DFT results

## Lu2Ni2In in Cmmm, with the a axis shorter than b
r2SCAN + SOC + Boltzmann transport results
remark: the same calculation in r2SCAN missed its lab check
electrical resistivity due to phonon scattering at 673 K, current along a: 25.8 uOhm cm
electrical resistivity due to phonon scattering at 673 K, current along b: 84.8 uOhm cm
phonon-limited electrical resistivity along c at 673 K: 31.0 uOhm cm
ρph,avg at 673 K (average over directions): 36.2 uOhm cm

## WPt2 in Immm
PBEsol + Boltzmann transport results
remark: the same calculation in r2SCAN missed its lab check
electrical resistivity due to phonon scattering at 673 K, current along a: 17.7 uOhm cm
electrical resistivity due to phonon scattering at 673 K, current along b: 39.5 uOhm cm
phonon-limited electrical resistivity along c at 673 K: 70.8 uOhm cm
ρph,avg at 673 K (average over directions): 31.3 uOhm cm